{"formula": "C22H22MnN8O6S2", "sg": "P-1", "xc": "HSE06", "ε_∞": 2.63, "refractive index n": 1.62, "optical anisotropy Δn": 0.122, "sub-bandgap reflectance": 0.056, "electronic polarizability α_e [Å³ per formula unit]": 53.1}
{"formula": "La4N2Se2S", "sg": "C2/m", "xc": "r2SCAN", "ε_∞": 6.80, "lattice contribution to the static dielectric constant": 15.3, "refractive index n": 2.61, "optical anisotropy Δn": 0.142, "sub-bandgap reflectance": 0.199, "electronic polarizability α_e [Å³ per formula unit]": 34.9}
{"formula": "LaMnTeO6", "sg": "C2/c", "xc": "HSE06", "ε_∞": 3.83, "refractive index n": 1.96, "optical anisotropy Δn": 0.181, "sub-bandgap reflectance": 0.105, "electronic polarizability α_e [Å³ per formula unit]": 14.2}
{"formula": "TlAgSe", "sg": "Pnma", "xc": "r2SCAN", "ε_∞": 13.1, "lattice contribution to the static dielectric constant": 30.4, "refractive index n": 3.62, "optical anisotropy Δn": 0.247, "sub-bandgap reflectance": 0.321, "electronic polarizability α_e [Å³ per formula unit]": 14.2}
{"formula": "Ba5Re3O15Br", "sg": "P63cm", "xc": "HSE06", "ε_∞": 3.51, "refractive index n": 1.87, "optical anisotropy Δn": 0.057, "sub-bandgap reflectance": 0.092, "electronic polarizability α_e [Å³ per formula unit]": 44.7}
{"formula": "NaClO4·2H2O", "sg": "P-1", "xc": "HSE06", "ε_∞": 2.05, "refractive index n": 1.43, "optical anisotropy Δn": 0.033, "sub-bandgap reflectance": 0.032, "electronic polarizability α_e [Å³ per formula unit]": 7.93}
{"formula": "MoO3", "sg": "Cmcm", "xc": "HSE06", "ε_∞": 4.68, "refractive index n": 2.16, "optical anisotropy Δn": 0.434, "sub-bandgap reflectance": 0.135, "electronic polarizability α_e [Å³ per formula unit]": 7.51, "measured": "MoO3 (Pnma): electronic permittivity 5.31, refractive index 2.3"}
{"formula": "Ba3Cr2MoO9", "sg": "P63/mmc", "xc": "HSE06", "ε_∞": 5.26, "refractive index n": 2.29, "optical anisotropy Δn": 0.073, "sub-bandgap reflectance": 0.154, "electronic polarizability α_e [Å³ per formula unit]": 27.6}
{"formula": "Sc(NH3)Br3", "sg": "P-1", "xc": "r2SCAN and r2SCAN+rVV10", "ε_∞": 3.38, "lattice contribution to the static dielectric constant": 2.73, "refractive index n": 1.84, "optical anisotropy Δn": 0.120, "sub-bandgap reflectance": 0.087, "electronic polarizability α_e [Å³ per formula unit]": 16.1}
{"formula": "MnNb2O6", "sg": "Pbcn", "xc": "HSE06", "ε_∞": 4.83, "refractive index n": 2.20, "optical anisotropy Δn": 0.109, "sub-bandgap reflectance": 0.140, "electronic polarizability α_e [Å³ per formula unit]": 14.2}
{"formula": "Nd4Cu2O7", "sg": "C2/m", "xc": "HSE06", "ε_∞": 4.45, "refractive index n": 2.11, "optical anisotropy Δn": 0.086, "sub-bandgap reflectance": 0.127, "electronic polarizability α_e [Å³ per formula unit]": 24.6}
{"formula": "Ca2TiTaO6", "sg": "C2/m", "xc": "r2SCAN+U and HSE06", "ε_∞": 4.53, "lattice contribution to the static dielectric constant": 30.4, "refractive index n": 2.13, "optical anisotropy Δn": 0.085, "sub-bandgap reflectance": 0.130, "electronic polarizability α_e [Å³ per formula unit]": 15.5}
{"formula": "Sn2IF3", "sg": "Cmcm", "xc": "r2SCAN", "remark": "has imaginary modes", "ε_∞": 4.57, "refractive index n": 2.14, "optical anisotropy Δn": 0.240, "sub-bandgap reflectance": 0.132, "electronic polarizability α_e [Å³ per formula unit]": 17.9, "highest longitudinal-optic (LO) polar mode frequency [cm^-1]": 420}
{"formula": "ScTiSbO6", "sg": "P-31c", "xc": "HSE06", "ε_∞": 4.37, "refractive index n": 2.09, "optical anisotropy Δn": 0.193, "sub-bandgap reflectance": 0.125, "electronic polarizability α_e [Å³ per formula unit]": 13.0}
{"formula": "YInS3", "sg": "Ama2", "xc": "HSE06", "ε_∞": 4.86, "refractive index n": 2.20, "optical anisotropy Δn": 0.277, "sub-bandgap reflectance": 0.141, "electronic polarizability α_e [Å³ per formula unit]": 18.2}
{"formula": "Na2Li2B2O5", "sg": "Cmcm", "xc": "HSE06", "ε_∞": 2.39, "refractive index n": 1.54, "optical anisotropy Δn": 0.094, "sub-bandgap reflectance": 0.046, "electronic polarizability α_e [Å³ per formula unit]": 8.24}
{"formula": "Na6PbO5", "sg": "I4mm", "xc": "HSE06", "ε_∞": 3.10, "refractive index n": 1.76, "optical anisotropy Δn": 0.031, "sub-bandgap reflectance": 0.076, "electronic polarizability α_e [Å³ per formula unit]": 16.1}
{"formula": "MnSiO3 clinopyroxene", "xc": "r2SCAN+U and HSE06", "ε_∞": 3.02, "lattice contribution to the static dielectric constant": 5.49, "refractive index n": 1.74, "optical anisotropy Δn": 0.032, "sub-bandgap reflectance": 0.073, "electronic polarizability α_e [Å³ per formula unit]": 5.53, "measured": "MnSiO3 (rhodonite, P-1): refractive index 1.733 (at 589 nm), size of the birefringence 0.011 (single crystal, at 589 nm)"}
{"formula": "ScGeNbO6", "sg": "P42nm", "xc": "r2SCAN", "ε_∞": 4.91, "lattice contribution to the static dielectric constant": 23.6, "refractive index n": 2.21, "optical anisotropy Δn": 0.115, "sub-bandgap reflectance": 0.143, "electronic polarizability α_e [Å³ per formula unit]": 13.4}
{"formula": "Gd3GaO6", "sg": "Cmc21", "xc": "HSE06", "ε_∞": 3.81, "refractive index n": 1.95, "optical anisotropy Δn": 0.032, "sub-bandgap reflectance": 0.104, "electronic polarizability α_e [Å³ per formula unit]": 16.0}
{"formula": "Cu3NbTe3Se", "sg": "R3m", "xc": "HSE06", "ε_∞": 7.94, "refractive index n": 2.82, "optical anisotropy Δn": 0.112, "sub-bandgap reflectance": 0.227, "electronic polarizability α_e [Å³ per formula unit]": 33.1}
{"formula": "LaBi2TaO7", "sg": "Imma", "xc": "HSE06", "ε_∞": 5.40, "refractive index n": 2.32, "optical anisotropy Δn": 0.054, "sub-bandgap reflectance": 0.159, "electronic polarizability α_e [Å³ per formula unit]": 23.4}
{"formula": "layered perovskite Li2SrTa2O7", "sg": "Cmcm", "xc": "HSE06", "ε_∞": 3.99, "refractive index n": 2.00, "optical anisotropy Δn": 0.059, "sub-bandgap reflectance": 0.111, "electronic polarizability α_e [Å³ per formula unit]": 16.8}
{"formula": "Ca2PbO4", "sg": "Pbam", "xc": "HSE06", "ε_∞": 3.99, "refractive index n": 2.00, "optical anisotropy Δn": 0.106, "sub-bandgap reflectance": 0.111, "electronic polarizability α_e [Å³ per formula unit]": 11.5}